Computed values

r2SCAN+rVV10 run on SiO₂(101) (P4₁2₁2) on rhombohedral ZnSnF₆(011̄2) finished: work of separation = 1.51 J/m², interface dipole = -1.46 eV
r2SCAN+rVV10 run on hexagonal NbN(101̄0) on cubic Y₃Al₅O₁₂(110) (remark: this method failed a lab check: work of separation) finished: work of separation = 1.41 J/m²
r2SCAN+rVV10 run on P21/m NbSe3(001) on I41/a CaWO4(001) (remark: this method failed a lab check: work of separation) finished: work of separation = 0.24 J/m²
r2SCAN+rVV10 run on cubic MgPd(100) on cubic In₂O₃(100) (remark: this method failed a lab check: work of separation) finished: work of separation = 2.64 J/m²